First-principles data

## zincblende BN, Si on the B site, 1 out of 27
LDA+U results
remark: doubtful
total spin magnetic moment of the cell: 0.098 μ_B
largest single-site spin moment (m_max): 0.002 μ_B